{"formula": "gaseous ScCl3(NMe3)⁻", "case": "doublet, anion of: trichloro(trimethylamine)scandium", "xc": "ωB97X-D3(BJ)", "Hirshfeld partial charge on scandium [e]": 0.16, "minimum Hirshfeld charge on a single Cl atom [e]": -0.43, "most positive chlorine Hirshfeld atomic charge [e]": -0.40, "Hirshfeld group charge on the Me3N ligand [e]": 0.07, "Hirshfeld spin on Sc": 0.86, "lowest Hirshfeld atomic spin density among the Cl atoms": 0.02}